Computed values

PBEsol gives monoclinic Li2Ga2S3Se [C2, monoclinic] (applied [001]–[010] shear of +2.25%) an energy relative to the unstrained cell of 0.725 meV/atom and a shear stress of 0.505 GPa.
LDA gives orthorhombic CdBe4S2Se3 [Imm2, orthorhombic] (-3% uniaxial deformation along [010]) an energy relative to the unstrained cell of 6.454 meV/atom and a uniaxial stress, positive in tension of -4.004 GPa.
MACE-MPA-0+D3(BJ) (machine-learned potential) predicts that Cd3Zn4Se7 [R3m] (+2% biaxial strain in the (0001) plane) has an energy relative to the unstrained cell of 5.849 meV/atom and a mean in-plane stress, positive in tension of 1.807 GPa.
MEAM (force field) gives B2 NiMn [Pm-3m] (+1.6% uniaxial strain along [110], other dimensions held) an energy relative to the unstrained cell of 2.102 meV/atom and a uniaxial stress, positive in tension of 3.549 GPa.
HSE06 gives monoclinic Nb2AsP [Pc, monoclinic] (applied [100]–[010] shear of +5.4%) an energy relative to the unstrained cell of 13.54 meV/atom and a shear stress of 4.322 GPa.
PBEsol predicts that cubic Mg6GeO8 [Fm-3m, cubic] (biaxially strained by -4.5% in the (001) plane) has an energy relative to the unstrained cell of 43.95 meV/atom and a mean in-plane stress, positive in tension of -17.14 GPa.
PET-MAD-S 1.6 (machine-learned potential) gives rhombohedral HgInPTe [R3m, rhombohedral] (biaxially strained by -1.5% in the (10-10) plane) an energy relative to the unstrained cell of 3.738 meV/atom and a mean in-plane stress, positive in tension of -1.376 GPa.
r2SCAN gives beta-cristobalite-type GeO2 [I-42d] (+2.4% uniaxial strain along [001], other dimensions held) an energy relative to the unstrained cell of 1.036 meV/atom and a uniaxial stress, positive in tension of 1.286 GPa.
r²SCAN+SOC gives monoclinic RbKSb2S4 [C2, monoclinic] (biaxially strained by +0.8% in the (001) plane) an energy relative to the unstrained cell of 0.389 meV/atom and a mean in-plane stress, positive in tension of 0.244 GPa.
PBEsol predicts that Zr3GeO8 [I-42m] (+1% biaxial strain in the (110) plane) has an energy relative to the unstrained cell of 2.299 meV/atom and a mean in-plane stress, positive in tension of 3.333 GPa.
LDA gives rhombohedral Pb2Ge2STe3 [R3m, rhombohedral] (biaxially strained by +3.6% in the (0001) plane) an energy relative to the unstrained cell of 17.18 meV/atom and a mean in-plane stress, positive in tension of 2.716 GPa.
MACE-MPA-0 (machine-learned potential) gives orthorhombic In2BiSbS6 [Pmn2_1, orthorhombic] (biaxially strained by -0.75% in the (100) plane) an energy relative to the unstrained cell of 0.363 meV/atom and a mean in-plane stress, positive in tension of -0.313 GPa.
PBEsol gives rhombohedral In3Al2As5 [R3m, rhombohedral] (uniaxial [0001] strain of +4.5%, laterally clamped) an energy relative to the unstrained cell of 18.23 meV/atom and a uniaxial stress, positive in tension of 4.844 GPa.
MACE-MPA-0 (machine-learned potential) gives C15 NbCo2 [Fd-3m] (+3% biaxial strain in the (001) plane) an energy relative to the unstrained cell of 18.14 meV/atom and a mean in-plane stress, positive in tension of 7.450 GPa.
r2SCAN gives chalcopyrite CuBS2 (biaxially strained by +2.25% in the (100) plane) an energy relative to the unstrained cell of 8.145 meV/atom and a mean in-plane stress, positive in tension of 4.050 GPa.
LDA predicts that cubic NbPtGa [F-43m, cubic] (+1% uniaxial deformation along [001]) has an energy relative to the unstrained cell of 0.742 meV/atom and a uniaxial stress, positive in tension of 1.388 GPa.
r2SCAN predicts that In4Sb3P [Cm] (+1% uniaxial strain along [001]) has an energy relative to the unstrained cell of 0.590 meV/atom and a uniaxial stress, positive in tension of 0.616 GPa.
r²SCAN+D3(BJ)-ATM gives orthorhombic CaMg2CdO4 [Cmmm, orthorhombic] (biaxially strained by -3% in the (001) plane) an energy relative to the unstrained cell of 20.03 meV/atom and a mean in-plane stress, positive in tension of -9.576 GPa.
optB88-vdW gives monoclinic scandium dioxide (ScO2) [C2/m, monoclinic] (-1.5% uniaxial deformation along [100]) an energy relative to the unstrained cell of 1.727 meV/atom and a uniaxial stress, positive in tension of -3.448 GPa.
PET-OMat-S (machine-learned potential) gives cubic barium fluoride [Fm-3m, cubic] (biaxially strained by -0.8% in the (110) plane) an energy relative to the unstrained cell of 0.745 meV/atom and a mean in-plane stress, positive in tension of -0.746 GPa.
PBEsol gives tetragonal In3GaAs4 [P-4m2, tetragonal] (under biaxial strain of +1.5% in the (110) plane, other dimensions fixed) an energy relative to the unstrained cell of 4.616 meV/atom and a mean in-plane stress, positive in tension of 1.796 GPa.
MACE-MPA-0 (machine-learned potential) gives monoclinic RbKAuAs [P2_1/m, monoclinic] (biaxially strained by -0.75% in the (010) plane) an energy relative to the unstrained cell of 0.477 meV/atom and a mean in-plane stress, positive in tension of -0.320 GPa.
PBEsol predicts that In2AlN3 [P-3m1] (+1.6% biaxial strain in the (0001) plane) has an energy relative to the unstrained cell of 7.591 meV/atom and a mean in-plane stress, positive in tension of 6.855 GPa.
PET-OMAD-S+D3(BJ) (machine-learned potential) gives NiAs-type magnesium selenide (biaxially strained by -1.5% in the (0001) plane) an energy relative to the unstrained cell of 4.083 meV/atom and a mean in-plane stress, positive in tension of -2.289 GPa.